DFT results

formula	case	method	remark	result
α-quartz silica	carbon-gallium pair (C_O–Ga_Si)	HSE06	C_O–Ga_Si(+3) can rearrange into a lower defect; C_O–Ga_Si(+3) may not be converged; C_O–Ga_Si can rearrange into a lower defect; the host may rearrange around C_O–Ga_Si(+3)	net spin moment (charge +3) 0 μB
2H-molybdenum disulfide	tantalum-vacancy pair (Ta_Mo–V_Mo)	HSE06	Ta_Mo–v_Mo(-3) may not be converged; another spin is within 0.1 eV	net spin moment (charge -3) 2 μB